Calculated properties

Within BEEF-vdW, NaLiO2 in P-6m2 is found to have a formation enthalpy of -1.12 eV/atom.

Within vdW-DF3-opt1, ordered Cd0.5Mg0.5S in Pmn21 is found to have a formation enthalpy of -1.14 eV/atom.

Sr2Al2O5 in C2/m was studied in PBEsol, where its formation enthalpy equals -2.95 eV/atom.

Within PET-OMAD-S (machine-learned potential), La3SbTe2 in Immm is found to have a formation enthalpy of -1.35 eV/atom.

Within MACE-MPA-0 (machine-learned potential), Ca2Ga3 in Immm is found to have a formation enthalpy of -0.46 eV/atom.

Ir3Pd3Ge2Si in Amm2 was studied in HSE06 (remark: doubtful: it includes the strain energy of another functional's geometry), where its formation enthalpy equals -0.47 eV/atom.

La2TaNb3Au4 in C222 was studied in HSE06, where its formation enthalpy equals -0.10 eV/atom.

Al2Ga3Sb2As3 in Cm was studied in PET-OMAD-S (machine-learned potential), where its formation enthalpy equals -0.25 eV/atom.

Ba2CdCaSe4 in P2/m was studied in r²SCAN+D3(BJ) (remark: doubtful: it includes the strain energy of another functional's geometry), where its formation enthalpy equals -1.87 eV/atom.

Within r²SCAN+rVV10, PdNiGe in P4/nmm is found to have a formation enthalpy of -0.45 eV/atom.

ordered GeI0.75Br1.25 in Cm was studied in LDA, where its formation enthalpy equals -0.80 eV/atom.

Within PBEsol, TiIrCoAl in F-43m is found to have a formation enthalpy of -0.81 eV/atom.